Simulation summary

Compound  Symmetry  Case  Functional  Calculated bandgap [eV]
triclinic H2InI3Br2  P1  -  GW (G0W0@r2SCAN)  4.63
TiTaAlN  P-6m2  -  HSE  0.00
hexagonal BaCdGe  P6_3/mmc  fixed BaAuGe cell  OFR2  0.00
tetragonal B2PAs  P-4m2  under 8 GPa  WC  0.92
Ca2Ga3Si  Cm  -  HSE  0.00
tetragonal KRb2VO4  I-42m  under 2.5 GPa  BLYP  3.74
Mg2CdSc6Zn3  Cmmm  -  HISS+SOC  0.00
orthorhombic MnNi5  Cmmm  sheared by +3.38% between the [100] and [010] axes  HISS  0.00